DFT results

## AlN (aluminium nitride), vacant nitrogen site neighboring zirconium at the aluminum position, charge 0, spin 1, about Cs symmetry, nucleus: Al with 4 N at 1.87 to 1.90 Å, 5.31 Å from the atom with the most spin, mean of 2 alike
DD-PBE0 on HSE06 geometries results
remark: rough, as it's sensitive to the k-mesh; the isotropic part lacks core polarization
a_iso(²⁷Al): 6.06 MHz
²⁷Al anisotropic hyperfine constant b (A∥ = a + 2b): 0.88 MHz

## alpha-aluminum(III) oxide, gold at the aluminum position, charge 0, spin 1, about C3 symmetry, nucleus: Al with 6 O at 1.84 to 1.97 Å, 2.85 Å from the atom with the most spin, mean of 3 alike
DD-PBE0 on HSE06 geometries results
remark: the isotropic part lacks core polarization
a_iso(²⁷Al): -4.10 MHz
²⁷Al anisotropic hyperfine constant b (A∥ = a + 2b): 0.50 MHz